Computed values

Task: estimate the DFT (r2SCAN) result for Ti10Ge3As3 in P-62m.
Answer: elastic modulus c11 240 GPa, elastic modulus c12 133 GPa, elastic modulus c13 52.5 GPa, elastic modulus c33 286 GPa and elastic modulus c44 54.9 GPa

Task: estimate the DFT (r2SCAN) result for Sr3Au4In2 in C2/m (remark: metallic, and in good metals electrons carry most of the heat).
Answer: K/G 3.52, longitudinal speed of sound 2.86 km s⁻¹, transverse wave speed c_T 1.30 km s⁻¹, mean sound velocity v_m 1.46 km s⁻¹, Debye temperature 146 K and lower limit of lattice thermal conductivity 0.34 W/m-K

Task: estimate the DFT (r2SCAN) result for Nb2MnPd in P4/mmm.
Answer: avg. Bader vol. (Nb) 15.9 Å^3, avg. Bader vol. (Mn) 14.6 Å^3 and avg. Bader vol. (Pd) 18.2 Å^3

Q: What does r2SCAN+U+rVV10 give for C22H34CoN2O20Zn in P-1?
A: The m(Co) is 2.61 μB.